Simulation summary

* ZnSe in P63/mmc: MACE-MPA-0 (machine-learned potential) (remark: doubtful: it includes the strain energy of another functional's geometry) total-energy difference E − E_R-3m 196.3 meV per atom
* Hf<sub>4</sub>Mo in Fmmm: vdW-DF-cx (remark: doubtful: it includes the strain energy of another functional's geometry) total-energy difference E − E_R-3m 96.53 meV per atom
* zirconium ditelluride in P6<sub>3</sub>/mmc: rev-vdW-DF2 total-energy difference E − E_R-3m 94.83 meV per atom
* SrAg3 in P63/mmc: RPA@r2SCAN total-energy difference E − E_R-3m -27.03 meV per atom